Mg4La2AuAg (Amm2), Amm2 chemical order, 44% hetero-pairs | MS-PBEl (remark: doubtful: it includes the strain energy of another functional's geometry) | E − E(Amm2 order, 67% unlike pairs) -1.258 meV/atom
Ba2Mg4CoPt (Amm2), Amm2 chemical order, 44% hetero-pairs | SOGGA11 (remark: doubtful: it includes the strain energy of another functional's geometry) | E − E(Amm2 order, 67% unlike pairs) -2.128 meV/atom